r2SCAN gives NaBe2H5 [P321] a volume of 9.4 Å³ per atom.

r2SCAN+U predicts that K2NiPdF6 [I4/m, tetragonal] has a volume of 14.1 Å³ per atom.

r2SCAN+U gives CsFeF4 [P-62m, hexagonal] a volume of 17.6 Å³ per atom.

PBEsol gives ScHfTi [P63/mmc, hexagonal] a volume of 20.0 Å³ per atom.

PBE predicts that CaSnO2(OH)2 [P21/c, monoclinic] has a volume of 10.6 Å³ per atom.

r2SCAN+rVV10 gives CuGaSnSe4 [I-4, tetragonal] a volume of 24.7 Å³ per atom.

r2SCAN predicts that cupric ferrite [C2/c, monoclinic] has a volume of 10.4 Å³ per atom.

r2SCAN+rVV10 gives SrInAlSe4 [Ama2] a volume of 27.7 Å³ per atom.